## Gd4Si2O7S3 in I4_1/amd
DFT (r2SCAN) results
remark: the magnetic order is undecided
largest atomic moment: 6.90 μB
magnetisation: 0.00 T
lead of parallel spins over the best other order: -2 meV per magnetic atom

## Cs2HfW2TeO12 in C2/m, neutral vacant O site, O-rich
hybrid DFT (HSE06) results
formation energy: 2.13 eV

## NaSr2Co8Be6Si2 in P4/mmm
DFT (r2SCAN) results
net magnetic moment: 0.00 μB/atom

## Lu12Zr11PO41N in Cm, (010) surface
DFT (r2SCAN) results
surface energy: 1.33 J/m2

## LiNi5Sn3 in P6322, (10-10) surface
RPBE results
adsorption energy of H by RPBE: -0.39 eV
adsorption energy of OH by RPBE: -0.21 eV
adsorption energy of H less that of OH by RPBE: -0.17 eV

## PtGa in P63/mmc, (10-10) surface, sites: 2
RPA, on RPBE's structures results
adsorption energy of H in the RPA: -0.12 eV
adsorption energy of CO in the RPA: -0.13 eV
adsorption energy of H less that of CO in the RPA: 0.01 eV

## BaThSb2 in R-3m
r2SCAN+rVV10 results
formation energy: -1.26 eV/atom

## Ba5Ru2O9I2 in R-3m
r2SCAN+rVV10 results
density: 5.49 g/cm³
energy above competing phases: 30 meV/atom
cohesive energy: 5.24 eV/atom

## MnSn2S2Cl2 in C2/m
r2SCAN+rVV10 results
formation energy: -0.96 eV/atom

## LaPdPt2 in R-3m, (0001) slab
DFT (PBEsol) results
work function: 2.97 eV

## Zn3Ga2GeSe4S4 in P-4
r2SCAN+rVV10 results
volume: 21.9 Å³/atom

## NaLiCdSiSe4 in Pc
HSE06+D3 results
formation energy: -0.90 eV/atom

## Ca3HfZrO7 in P21
DFT (r2SCAN) results
density: 5.19 g/cm³
energy above competing phases: 24 meV/atom
cohesive energy: 6.72 eV/atom

## pyrochlore dysprosium pyrogermanate
hybrid DFT (HSE06) results
remark: 4f levels left out
calculated band gap: 5.11 eV

## Sr2CdS3 in P-3m1
G0W0 with spin-orbit coupling results
calculated band gap: 3.83 eV

## NaGd2Al3Si2O12 in I41/acd
r2SCAN+U ΔSCF, scaled to measurement results
estimated energy of Ce³⁺'s lowest 4f-5d absorption: 2.71 eV